[DFT (r2SCAN)] Ba2TiSnO6 (Fm-3m), neutral Ti interstitial, 40-atom cell: highest spin moment of any atom = 0.606 μB
[PBEsol+SOC] U2PN2 (P-3m1), (10-11) surface, 11.6 Å film (remark: doubtful): highest spin moment of any atom = 1.454 μB, largest magnitude of the atomic orbital moment μL = 1.769 μB